First-principles data

Ag₃BiCd₂O₆ (C2/m, #12)
functional: r2SCAN
Vzz(Bi): 9.24 ×10²¹ V/m²
quadrupole asymmetry parameter for bismuth: 0.01
Bi NQCC (absolute value): 94.3 MHz
position of the highest-frequency peak in the bismuth NQR spectrum: 15.7 MHz
Vzz(Cd): 6.80 ×10²¹ V/m²
quadrupole asymmetry parameter for cadmium: 0.00

AlCrV (I4mm, #107)
functional: r2SCAN
effective density of states in the valence band at 300 K: 2.5e+20 cm⁻³
energy separation to the next valence band of the same spin: 0.44 eV
energy separation between the spin-up and spin-down valence-band maxima: 0.33 eV

ErCo(CN)6·4H2O (Cmcm)
functional: r²SCAN+rVV10 shifted to the HSE06 gap
long-wavelength refractive index: 1.64
high-frequency dielectric constant ε∞: 2.70
n(589 nm): 1.66
static electronic birefringence: 0.007
birefringence at a wavelength of 589 nm: 0.009
Abbe value: 52

Au₆HfMn (C2/m, #12)
functional: r2SCAN
ωp: 4.58 eV
vF,rms: 6.54 ×10⁵ m/s
electrical resistivity times electron MFP: 16.3 ×10⁻¹⁶ Ω m²
minimum plasma frequency: 3.97 eV
maximum Drude plasma frequency: 5.07 eV
resistivity × MFP along the best axis: 13.3 ×10⁻¹⁶ Ω m²

B₂RhRuSr (I-4m2, #119)
functional: r2SCAN
second-order elastic constant C11: 238 GPa
second-order elastic constant C12: 79.1 GPa
second-order elastic constant C13: 40.3 GPa
second-order elastic constant C33: 127 GPa
second-order elastic constant C44: 23.2 GPa
second-order elastic constant C66: 128 GPa

Fr5HCl4 (Immm)
functional: r²SCAN+rVV10 shifted to the HSE06 gap
long-wavelength refractive index: 1.65
high-frequency dielectric constant ε∞: 2.71
n(589 nm): 1.67
static electronic birefringence: 0.005
birefringence at a wavelength of 589 nm: 0.008
Abbe value: 32

C₄Hf₃Ta (R-3m, #166)
functional: r2SCAN
resistivity × MFP, worst axis: 18.0 ×10⁻¹⁶ Ω m²

IrO₆Ru₂ (P321, #150)
functional: r2SCAN
V/N: 10.4 A^3/atom

InNi₂Te₃ (P-3m1, #164)
functional: r²SCAN+rVV10
unscreened free-electron (Drude) plasma energy: 3.58 eV
unscreened plasma energy (minimum over polarisation directions): 2.78 eV
energy of the lowest-lying plasmon: 16.54 eV
negative of the ratio of the real to the imaginary part of the permittivity at 633 nm: 0.29
total solar absorptance of an opaque surface: 40 %
visible light transmittance of a 10 nm film: 25 %

AlCoRuTa (F-43m, #216)
functional: r2SCAN
G-modulus: 108 GPa
elastic modulus: 280 GPa
transverse contraction ratio: 0.30
crystal density: 11 g/cm³
K: 228 GPa
universal anisotropy factor AU: 0.38

Be₂F₈K₂Sn (R-3m, #166)
functional: r2SCAN
⟨q_Bader⟩(K): 0.90 e
⟨q_Bader⟩(Be): 1.78 e
⟨q_Bader⟩(Sn): 1.69 e
⟨q_Bader⟩(F): -0.88 e

Cr₃O₂₄P₆Sb (P1, #1)
functional: r²SCAN+U
net magnetization: 0.15 μ_B/atom

BaF₇FeZn (P2₁/c, #14)
functional: r²SCAN+U
F 2p electron count per atom (filled states): 5.7
occupied F 2p band center relative to the valence band maximum: -2.44 eV

La3BiPO (P21/m)
functional: r²SCAN+rVV10
Vzz(O): 0.40 ×10²¹ V/m²
quadrupole asymmetry parameter for oxygen: 0.27
O NQCC (absolute value): 0.250 MHz
position of the highest-frequency peak in the oxygen NQR spectrum: 0.074 MHz

α-N₂O₄
functional: HSE06
calculated band gap: 4.41 eV

As₂Rb₂SrYb (P-4m2, #115)
functional: r²SCAN+rVV10
distance to the convex hull: 53 meV atom⁻¹
cohesion energy: 2.96 eV/atom
crystal density: 4.43 g/cm³
SOC-corrected formation energy: -0.953 eV/atom

K₃Sc₂Se₆U (C2/m, #12)
functional: r²SCAN+rVV10
distance to the convex hull: 13 meV atom⁻¹
cohesion energy: 4.58 eV/atom
crystal density: 4.66 g/cm³

RbI2Br (Cm)
functional: r²SCAN + SOC
spin-orbit-induced spin splitting in the valence band: 1 meV
conduction-band spin splitting: 13 meV

Al₃PtRh₂ (P4/mmm, #123)
functional: r2SCAN
shortest Rh–Al distance: 2.58 Å
shortest Pt–Al distance: 2.63 Å

AuCuSn (I4/mmm, #139)
functional: r2SCAN
bandwidth of hyperbolic dispersion: 0.00 eV
average interband dielectric loss factor ε″ over the 800–2500 nm band: 52

BiMg2ScO6 (R3)
functional: r2SCAN
calculated lowest direct bandgap including spin-orbit interaction: 2.67 eV

Li₂NpO₆Pb (R3, #146)
functional: r2SCAN
average electron effective mass: 1.40 mₑ

AlCoTa (P-62m, #189)
functional: r2SCAN
tantalum 5d density of states at the Fermi energy per eV per tantalum atom: 0.20
cobalt 3d density of states at the Fermi energy per eV per cobalt atom: 0.12
aluminum 3p density of states at the Fermi energy per eV per aluminum atom: 0.025

Ge₃IrV₁₂ (Pmmm, #47)
functional: r2SCAN
C_abs/V of a small sphere in water (400–700 nm): 11 μm²/μm³
C_abs/V of a small sphere in water (700–1350 nm): 3.0 μm²/μm³

α-BrNTi
functional: r²SCAN+rVV10
G-modulus: 35.3 GPa
elastic modulus: 85.5 GPa
transverse contraction ratio: 0.21
crystal density: 4.30 g/cm³
K: 31.8 GPa
universal anisotropy factor AU: 6.0

Re2Sb4O13 (P-1), 121Sb Mössbauer spectrum
functional: r²SCAN+rVV10
site-averaged isomer shift δIS (rel. to InSb): -5.17 mm/s

FeMnSb₆ (C2/m, #12)
functional: r²SCAN+rVV10
magnitude of the Mn spin magnetic moment with spin-orbit coupling: 3.42 μ_B
magnitude of the Fe spin magnetic moment with spin-orbit coupling: 0.30 μ_B
total spin mag. moment incl. SO coupling: 3.01 μB per formula unit

PdTeY₄ (Pnma, #62)
functional: r2SCAN
yttrium 4d density of states at the Fermi energy per eV per yttrium atom: 0.72
palladium 4d density of states at the Fermi energy per eV per palladium atom: 0.11
tellurium 5s density of states at the Fermi energy per eV per tellurium atom: 0.010
tellurium 5p density of states at the Fermi energy per eV per tellurium atom: 0.038

full-Heusler GeLiPd₂
functional: r2SCAN
G-modulus: 33.6 GPa
elastic modulus: 93.2 GPa
transverse contraction ratio: 0.39
crystal density: 8.88 g/cm³
K: 135 GPa
universal anisotropy factor AU: 6.5

B₂Ru₅Sc₂V (P4/mbm, #127)
functional: r2SCAN
⟨V_Bader⟩(Sc): 9.6 Å3
⟨V_Bader⟩(V): 9.6 Å3
⟨V_Bader⟩(Ru): 17.1 Å3
⟨V_Bader⟩(B): 7.8 Å3

Am₂O₇Sn₂ (Fd-3m, #227)
functional: r2SCAN
Vzz(Sn): 7.61 ×10²¹ V/m²
quadrupole asymmetry parameter for tin: 0.00

YCu3Ni4O12 (Im-3)
functional: r²SCAN+U
shortest Cu–O distance: 1.86 Å
shortest Ni–O distance: 1.93 Å
shortest Y–O distance: 2.52 Å